Computed values

We ran PBE0-D3(BJ) on the gas-phase reaction Rh(MeCp)(C2H4)2 → Rh(C2H4)2 + MeCp (remark: not checked against measurements) and found that its bond dissociation enthalpy at 298 K is 323.3 kJ/mol and its reaction entropy at 298 K and 1 bar is 208 J/(mol K).